compound; space group; functional; ΔHf [eV/atom]
Ga1 O1 Sc4 Zn1; No. 63; r2SCAN; -1.2